DFT results

Task: estimate the DFT (r2SCAN) result for a free-standing 0.81 nm diameter [2-1-10] nanowire of Ta2N (P-3m1) (12 atoms per repeat, as Ta8N4, 300 K, current along the wire, by projection on atomic spheres) (remark: magnetic here, unlike the bulk, perhaps spuriously).
Answer: proportion of the total ballistic conductance G_bal on atoms with reduced coordination 60.0 %

Q: What does DFT (r2SCAN) give for an isolated 0.74 nm thick (100) slab of Ni2Si (Pnma) (atomic layers: 18, termination: Ni on both faces, as-cut spacing to next Ni layer: 0.63 Å, temperature: 300 K, transport direction: [010], projection: atomic spheres)?
A: The layer-resolved ballistic conductance fraction (layer 1 from the top, Ni plane) is 8.1 %, the layer-resolved ballistic conductance fraction (layer 2 from the top, Ni plane) is 8.2 %, the layer-resolved ballistic conductance fraction (layer 3 from the top, Si plane) is 1.2 %, the layer-resolved ballistic conductance fraction (layer 4 from the top, Si plane) is 1.6 %, the layer-resolved ballistic conductance fraction (layer 5 from the top, Ni plane) is 6.6 % and the layer-resolved ballistic conductance fraction (layer 6 from the top, Ni plane) is 7.0 %.

Q: What does DFT (r2SCAN) give for a free-standing 0.87 nm diameter [111] nanowire of OsSi (Pm-3m) (24 atoms per repeat, as Os12Si12, 300 K, current along the wire, by projection on atomic spheres) (remark: another spin state competes)?
A: The proportion of the total ballistic conductance G_bal on atoms with reduced coordination is 84.0 %.

Q: What does DFT (r2SCAN) give for an isolated 1.1 nm thick (100) slab of CoSi (P2_13) (20-atomic-layer slab, both sides Co/Si-terminated and cleaved 0.87 Å above the next Co/Si plane, top side covered by an ordered N overlayer (5.2 atoms nm⁻²), at 300 K, current parallel to the more conductive in-plane <100> axis, atomic-sphere projection) (remark: magnetic here, unlike the bulk, perhaps spuriously; functionals differ widely on its moments; the adsorbed layer is unstable against desorbing as molecules)?
A: The layer-resolved ballistic conductance fraction (layer 18 from the top, Si plane) is 2.0 %, the layer-resolved ballistic conductance fraction (layer 19 from the top, Si plane) is 1.7 % and the layer-resolved ballistic conductance fraction (layer 20 from the top, Co plane) is 9.1 %.